| Compound | Case | Method | Remark | Mean length of the stretching bonds [Å] |
|---|---|---|---|---|
| α-cristobalite SiO₂(101) surface with 4.9 single silanol groups per nm² | band of the antisymmetric C-H stretch of CH3 bonded to N (the 3rd highest in wavenumber of 3 such; one mode per cell) at the reacting site after the step Hf-O-H* + SiH(NMe2)3 → Hf-O-SiH(NMe2)2* + HNMe2 (earlier: HfCl4 binds at O-H and loses Cl as HCl, then H2O replaces the grafted group's Cl with OH, releasing HCl (three times)), lateral cell size 1.6 nm² | DFT (PBEsol) | the product may have lower forms | 1.109 |